Calculated properties

Formula & Symmetry & System & Method & Remark & Result \\
\hline
LaLu(BO3)2 & Pmc21 & (102) surface & r²SCAN & may be polar & surface energy 1.10 J/m² \\
K2SrB3CN2 & C2 & - & RPA on RPBE's orbitals, for r²SCAN+rVV10's lowest face & - & surface energy by the RPA 0.25 J/m² \\